DFT results

Crystal, Space group, System, Functional, Bulk modulus [GPa], experimental value
B2 AuLi, -, -, rVV10, 56, -
ordered In0.4Ga0.4Al0.2As, R3m, -, PET-MAD-S 1.6 (machine-learned potential), 60, -
ordered Zn0.5Hg0.5Te, P4/mmm, -, DFT-PBEsol, 62, -
LaYSe3, P3m1, -, DFT-PBEsol, 56, -
ScNb3Al12, P4mm, -, MACE-MPA-0 (machine-learned potential), 126, -
ordered Ge0.25Si0.75O2, P2/m, lattice parameters set to SnSi3O8 values, DFT-PBE, 170, -
Ag5Ti2F13, C2/m, -, PET-MAD-S 1.6 (machine-learned potential), 62, -
hexagonal InGaO3, -, -, SevenNet-l3i5 (machine-learned potential), 166, -
InMo, Pm-3m, -, DFT-PBE, 146, -
Co4AlSi, P-6m2, -, SevenNet-0 (machine-learned potential), 189, -
Ge5C3, Pmm2, -, GFN1-xTB (tight binding), 121, -
BaZnNF, P4/nmm, -, SevenNet-0 (machine-learned potential), 63, -
Cd2SeS, P-4m2, -, PBEsol+D3(BJ), 62, -
RuCuAl2, Cmmm, -, SevenNet-l3i5 (machine-learned potential), 137, -
ordered In0.5Ga0.5S, P-3m1, -, PET-OMAD-S+D3(BJ) (machine-learned potential), 39, -
zinc-blende Si0.5Ge0.5, F-43m, -, DFT-r2SCAN, 86, -
ordered Mg0.5Cd0.25Zn0.25O, P4mm, -, MACE-MPA-0 (machine-learned potential), 120, -
YBiV2O8, I-4, -, MACE-MPA-0 (machine-learned potential), 135, -
Pb5C3Ge2, R3m, -, PET-OMAD-S (machine-learned potential), 56, -
SiO2, Pna21, -, DFT-PBE, 19, SiO2 (phase not stated): bulk modulus 38 GPa (silica)
In2AlAs3, P3m1, on the lattice of In2AlSb3, DFT-PBEsol, 18, -
FeCo4Ni3, P-4m2, -, MACE-MPA-0 (machine-learned potential), 197, -
Mg4ZnO5, I4/m, -, PBE+D3(BJ), 157, -
MgNb3, Pm-3n, -, PET-OMAD-S (machine-learned potential), 128, -